Crystal, Space group, Case, Functional, Remark, Result
ScTiCu₂, "P4/mmm, No. 123", -1.2% (001) biaxial strain, DFT-PBEsol, -, "electronic density of states near the Fermi level (within about 0.2 eV) 1.103 states/eV per atom; mean Fermi speed 2.391 10⁵ m/s; DOS spin polarization near E_F 19.42 %; largest single-site spin moment (m_max) 0.358 μ_B; E_strained − E_unstrained 2.168 meV/atom; average in-plane normal stress (+ tensile, − compressive) -1.809 GPa"
TiNbN₂, "P4/mmm, No. 123", +2.4% (110) biaxial strain, DFT-PBEsol, -, "electronic density of states near the Fermi level (within about 0.2 eV) 0.494 states/eV per atom; mean Fermi speed 7.213 10⁵ m/s; E_strained − E_unstrained 25.31 meV/atom; average in-plane normal stress (+ tensile, − compressive) 16.49 GPa"
WC, Fm-3m, "-1.5% biaxial strain in the (110) plane, other dimensions held", DFT-PBE, -, "electronic density of states near the Fermi level (within about 0.2 eV) 0.505 states/eV per atom; E_strained − E_unstrained 12.72 meV/atom; average in-plane normal stress (+ tensile, − compressive) -13.82 GPa"
Cr3Si-type Mo₃Si, -, -1% (110) biaxial strain, DFT-PBEsol, doubtful, electronic density of states near the Fermi level (within about 0.2 eV) 0.402 states/eV per atom
Pt2GeSi, P4/mmm, -, WC, -, electronic density of states near the Fermi level (within about 0.2 eV) 0.498 states/eV per atom; mean Fermi speed 6.262 10⁵ m/s
Pd₄PtGe, "P6̄m2, No. 187", -, TPSS, -, electronic density of states near the Fermi level (within about 0.2 eV) 0.786 states/eV per atom
Fe₂CoNi, "P4/mmm, No. 123", -, DFT-PBE, -, electronic density of states near the Fermi level (within about 0.2 eV) 1.220 states/eV per atom; DOS spin polarization near E_F -75.48 %; largest single-site spin moment (m_max) 2.761 μ_B
eta-Hf3N2, R-3m, +1% uniaxial strain along [0001], RPBE, -, electronic density of states near the Fermi level (within about 0.2 eV) 0.301 states/eV per atom; E_strained − E_unstrained 1.628 meV/atom; uniaxial tensile stress (negative in compression) 3.351 GPa